Calculated properties

* O vacancy in a stack of amorphous HfO2 sandwiched between TaN(001) electrodes, at interface 1, 2.1 Å away from the last atomic plane of the electrode, bonded to 3×Hf and 1×Ta, 8.0×10¹³ cm⁻²: r²SCAN (remark: one site in one model; not checked against measurements) defect formation energy, EF set by the metal electrode, μ from the total energy of the O2 molecule 6.51 eV, scavenging energy for moving this site's O to an interstitial site inside the electrode (negative = favourable) 5.48 eV, oxygen scavenging energy of this site, with the O filling an existing N vacancy of the electrode (negative = favorable) 4.59 eV, energy to move O from this site to the nearer interface (negative if favorable) 1.21 eV
* dissociative attachment of a free electron to GeH3I (gas phase, products GeH2I⁻ and H): CCSD(T)//ωB97X-D3(BJ) (remark: not checked against measurements) minimum energy thermochemically required for the reaction at 0 K 0.94 eV
* lone Ni ad-atom directly on GaN(10-10), with no layer in between: rev-vdW-DF2 (remark: the same calculation in r2SCAN+rVV10 missed its lab check on barriers; functionals disagree on its spin) adatom migration barrier for hopping in the second most favorable direction 1.490 eV
* dissociation of adsorbed Ir(cyclo[CH2CHCHCHCHCH]) into Ir* and cyclo[CH2CHCHCHCHCH]* on Ir(111): harmonic transition-state theory on rev-vdW-DF2 (remark: this method missed its lab check on barriers) log10 of the rate constant of the forward reaction in s⁻¹ at 200 °C 4.5, log10 of the rate constant of the forward reaction in s⁻¹ at 300 °C 5.6, log10 of the rate constant of the forward reaction in s⁻¹ at 400 °C 6.4, log10 of the reverse rate constant in s⁻¹ at 300 °C, per site at unit coverages 7.6
* amorphous multicomponent oxide with In, Ga and Zn cations in a mole ratio of 1:3:2, Ga atom (bonded to 4 O; 3.96 Å from the defect) at an O vacancy (charge +2; the missing O was bonded to 2 In and 2 Zn; nearest metals In at 2.0 Å, In at 2.2 Å, Zn at 2.7 Å, Zn at 3.2 Å and Zn at 3.7 Å): HSE06 on r2SCAN geometries (remark: such values missed their lab check; a learned potential made the glass) NQCC C_Q for Ga-71 14.7 MHz
* RhCl(PF3)2 adsorbate on Rh(111): rev-vdW-DF2 ΔZPVE on adsorption -0.01 eV, total net Bader charge summed over the adsorbate atoms -0.29 e, adsorption-induced work function change at a coverage of one adsorbate per 1.57 nm² 0.16 eV, top harmonic vibrational frequency of the adsorbed species 838 cm⁻¹
* freestanding (011)-oriented monoclinic HfO2 (P21/c) thin film with a thickness of 8 cation layers, 1 HF adsorbed on each surface per 37 Å² cell: r2SCAN on r2SCAN+rVV10 geometries (remark: not checked against measurements) E_surf (mean of both faces, relative to the crystal and free HF at 0 K) 0.5 J/m^2, E_form from bulk monoclinic P21/c and free molecular HF at 0 K 134.4 meV per cation, integral adsorption energy per HF, starting from the uncovered film (negative for exothermic uptake) -3.000 eV
* ZnO (wurtzite), Ga content 8.33% of cation sites, compensating cation vacancies 4.17% of cation sites, σ = 0, single SQS configuration, Zn42Ga4O48: LDA (remark: the same calculation in r2SCAN+rVV10 missed its lab check) high-frequency relative permittivity ε∞ perpendicular to c 4.83, electronic contribution-only relative permittivity ε∞,33, 3 ∥ c 4.90